DFT results

- dreyerite (BVO), +1.5% [001] uniaxial strain: r²SCAN avg. transverse strain εT -0.521 %
- NbW3 in P42/mmc: HSE06 lowest zone-centre optic mode frequency (negative when imaginary) 105.2 cm⁻¹
- AsBaClSr in R3m: HSE06 calculated direct gap Eg,dir 2.038 eV
- RbKSeS in P3m1: HSE06 volume per atom 35.5 Å³ per atom
- PtW3 in P2/m: LDA calculated band gap 0.00 eV
- Hf2Mg3Pd3TiZr3 in Cmm2: SOGGA calculated band gap 0.00 eV
- AlCd2LiSe4 in I-4: r²SCAN+D4 orientationally averaged electronic relative permittivity εr,∞ 5.421, n_avg (long-wavelength limit, mean over directions) 2.328, ne − no -0.035
- yuanjiangite (AuSn), -0.5% [11-20] uniaxial strain: r²SCAN average nearest-neighbour interatomic distance 2.838 Å
- AlInS3SeZn in P1: DD-RSH-CAM calculated band gap 3.53 eV
- Mo2S8TiZr in Cm: LDA (remark: doubtful: it includes the strain energy of another functional's geometry) formation energy per atom -1.16 eV/atom
- Cd4SSe2Te in R3m: PET-MAD-S 1.6 (machine-learned potential) lowest zone-centre optic mode frequency (negative when imaginary) 41.90 cm⁻¹
- BrPSe in R3m: r²SCAN+D3(BJ) formation energy per atom -0.17 eV/atom